Calculated properties

Task: estimate the TPSS result for davemaoite (CaSiO3) [#221] ((001) biaxial strain, ε = -2.25%).
Answer: theoretical bandgap 4.7 eV

Task: estimate the HISS result for Ti2W2Cu3 [P3m1].
Answer: volume 14 Å3/atom